First-principles data

1. InAl2Sb3 in P-4m2, (001) surface: r²SCAN+rVV10 (remark: may be polar) γ_surf 0.86 J m⁻²
2. Ti3Cu in Pm-3n, (211) surface: GGA-PBEsol E_vac − EF 3.83 eV